Simulation summary

formula  space group  system  measured  method  remark  result
CoRuNi$_2$  Pmm2  Pmm2-ordered  -  BEEF-vdW  doubtful: it includes the strain energy of another functional's geometry  formation energy 0.13 eV per atom
fluorite-type AmO$_2$  -  -  -  r2SCAN  -  lowest optical phonon at the zone centre (negative if imaginary) 343.1 cm⁻¹
Ag$_2$Cu$_5$  I4/mmm  starting from the I4/mmm structure  -  HSE06  -  density of states within about 0.2 eV of the Fermi level 0.234 states/eV per atom
CaTiF$_6$  Fm$\bar{3}$m  -1% isotropic strain within the (001) plane  -  r2SCAN  -  calculated band gap 5.39 eV
VMo$_2$NbSe$_8$  P2/m  -  -  r2SCAN  -  volume 20.2 Å³ per atom
ErPt$_2$Zn$_3$  P6/mmm  -  -  PBEsol  -  volume 16.8 Å³ per atom
Mg$_6$TiO$_8$  Fm$\bar{3}$m  +1% uniaxial strain parallel to [001]  -  HSE06  doubtful  electron effective mass 2.81 electron masses
Ag$_2$InGaSe$_4$  P$\bar{3}$m1  -  -  r2SCAN+D4  -  formation energy -0.36 eV per atom
Au$_3$TaSe$_4$  Imm2  -  -  CAM-B3LYP  doubtful: it includes the strain energy of another functional's geometry  energy relative to the P-43m order 135.0 meV/atom
wurtzite CdSe  P6$_3$mc  +6.75% shear deformation between [11$\bar{2}$0] and [0001]  unstrained CdSe (wurtzite, P63mc): electron mass 0.13 m_e (300 K)  TPSS  -  electron effective mass 0.07 electron masses
La$_4$SnTe$_4$  C2/m  -  -  PET-OMAD-S (machine-learned potential)  -  formation energy -1.21 eV per atom
Zr$_3$SSe$_2$Te$_3$  P3m1  -  -  PET-OMat-S (machine-learned potential)  doubtful: it includes the strain energy of another functional's geometry  formation energy -1.15 eV per atom
LiTiRhSn  F$\bar{4}$3m  constrained to the LiZrRhSn lattice  -  r2SCAN  -  bulk modulus 91 GPa
C$_{18}$H$_{16}$S$_2$  P2$_1$/c  at 4.5 GPa  -  PBEsol+D3  doubtful  hole mass (harmonic mean over directions) 2.497 m_e
ordered RuGe$_{0.5}$Si$_{0.5}$  P2$_1$  -  -  r2SCAN  -  volume 13.7 Å³ per atom
Rb2SbSeCl5  I4mm  +2.25% shear strain between [110] and [001]  -  HSE06  -  mean distance to the nearest neighbour 2.710 Å; shortest distance from Cl to its first shell of neighbours 2.454 Å; longest distance from Cl to its first shell of neighbours 2.458 Å
layered LiCrO$_2$  -  -  -  WC  not the ground state  electron effective mass 1.15 electron masses
Pd$_5$PtC$_2$  C2  -  -  r2SCAN+rVV10  -  calculated band gap 0.00 eV
Y$_4$Pt$_3$Ga  Pmm2  -  -  r2SCAN  -  volume 22.5 Å³ per atom
LaPtSbO$_6$  P312  -2.4% isotropic strain within the (10$\bar{1}$0) plane  -  PBEsol  -  volume 13.5 Å³ per atom
TlHgSbBr$_6$  P312  -  -  HSE06  -  volume 37.6 Å³ per atom
Hf$_6$RuRh  I4/mmm  -  -  HSE06  -  volume 19.7 Å³ per atom
Co$_5$Pb  Cmmm  spin polarisation off  -  PBEsol  -  lattice constant a 3.619 Å; lattice constant b 10.90 Å; lattice constant c 3.603 Å; density 11.73 g/cm³; mean distance to the nearest neighbour 2.420 Å
In$_3$Al$_4$P$_4$Bi$_3$  R3m  -  -  MACE-MPA-0 (machine-learned potential)  -  volume 27.5 Å³ per atom
Ca2Pt2Hg  Immm  -  -  vdW-DF3-opt2  -  formation energy -0.83 eV per atom
BaCuZn$_2$  Cmcm  -  -  HSE06  doubtful: it includes the strain energy of another functional's geometry  formation energy -0.17 eV per atom
MoSn$_2$S$_3$Se$_3$  R3  -  -  r2SCAN  -  density of states within about 0.2 eV of the Fermi level 0.279 states/eV per atom
high-temperature hexagonal BaAl$_2$O$_4$  -  +2.4% uniaxial strain parallel to [0001]  -  AK13  doubtful  hole mass (harmonic mean over directions) 2.441 m_e
Ag$_3$Rh$_3$Ir$_6$Al$_4$  Cm  at 8 GPa  -  PBEsol  -  calculated band gap 0.00 eV
Ti$_3$NbC$_3$  Cmcm  -  -  revTPSS  doubtful: it includes the strain energy of another functional's geometry  formation energy -0.84 eV per atom
C20H14S2  P21/c  at 1 GPa  -  DD-RSH-CAM  -  calculated band gap 2.47 eV
Hf$_6$Co$_4$Cu$_5$Au  Amm2  at 16 GPa  -  OFR2  -  calculated band gap 0.00 eV